Calculated properties

With PBE, we obtain for cubic perovskite AlBiO3 in No. 221 (at 5 GPa) a mean electron effective mass of 0.20 m_e.
With PBE+D3(BJ), we obtain for monoclinic F6 Sn1 Zn1 in No. 6 a theoretical band gap of 1.84 eV.
With PBEsol, we obtain for TiMo2Ni9 in R3m a density of states within about 0.4 eV of the Fermi level of 0.874 states/eV per atom.
Calculations on ZrPbS in P4/nmm (at 1.5 GPa) with r2SCAN (remark: doubtful) yield a density of states at the Fermi level of 0.304 states/eV per atom.
Calculations on trigonal Hg1 S2 Zn1 in No. 164 with PBEsol+D3(BJ) (remark: doubtful: it relaxed to a cell whose proportions differ from the given one's by over 8%) yield a lowest optical phonon at the zone centre (negative if imaginary) of -62.16 cm⁻¹.
Calculations on HfZr3S8 in Amm2 with PBE yield a mean electron effective mass of 0.19 m_e.
With PBEsol, we obtain for tetragonal Ba1 Cu1 Fe1 O5 Y1 in No. 99 (-2.4% biaxial strain in the (001) plane) a lattice constant a of 3.763 Å, a lattice constant c of 7.796 Å, a density of 6.402 g/cm³, a mean distance to the nearest neighbour of 2.031 Å, a shortest distance from O to its first shell of neighbours of 1.846 Å and a longest distance from O to its first shell of neighbours of 1.935 Å. Measurements on unstrained Ba1 Cu1 Fe1 O5 Y1 (P4mm) find a = 3.86, c = 7.64 Å.
Calculations on MnSe2 in Pa-3 (no spin) with PBEsol (remark: doubtful) yield a density of states within about 0.4 eV of the Fermi level of 1.318 states/eV per atom.